compound, symmetry, case, theory, remark, result
RuAl, Pm-3m, Ga on Ru's site, LAK + defect scattering theory, not checked against measurements, residual resistivity in the dilute limit 6.05 μΩ cm per at.%
Al2Lu, Fd-3m, V_Lu, r2SCAN + defect scattering theory, not checked against measurements, residual resistivity in the dilute limit 29.2 μΩ cm per at.%
CoSi2, Fm-3m, Si vacancy, r2SCAN + defect scattering theory, not checked against measurements, residual resistivity in the dilute limit 19.4 μΩ cm per at.%
PtSi, Pnma, Ni on Si's site, RPBE + defect scattering theory, "not checked against measurements; the crystal distorts easily, so it may depend on the cell", residual resistivity in the dilute limit (averaged over directions) 15.1 μΩ cm per at.%